DFT results

At the LAK on r2SCAN geometries level, a Zn atom (bonded to 4 O; to 5 O without the defect; 2.51 Å from the defect) at an O vacancy (charge +2; the missing O was bonded to 2 In, 1 Ga and 1 Zn; nearest metals In at 2.4 Å, In at 2.5 Å, Zn at 2.5 Å, Ga at 2.9 Å and Ga at 3.4 Å) in a-InGaZnO4 obtained at a quenching rate of 3 K ps⁻¹ (remark: such values missed their lab check; a learned potential made the glass) shows a QCC C_Q for Zn-67 of 31.5 MHz.